First-principles data

[r2SCAN+rVV10] single Cu atom adsorbed on Pt(100): distance to the nearest Pt atom (at its lowest site) = 2.50 Å, height above the clean surface's outermost atom (at its lowest site) = 1.49 Å, Bader charge (at its lowest site) = 0.36 e, magnitude of its Hirshfeld spin moment (at its lowest site) = 0.00 μB